Calculated properties

crystal; symmetry; method; remark; energy of mixing from Cs2KMoBr6 and Cs2KMoF6 in the Fm-3m structure [meV/atom]
Cs2KMoBr3F3; Fmm2; r2SCAN+D3(BJ)-ATM; doubtful: the cell and its end members may not have kept one structure; 60.54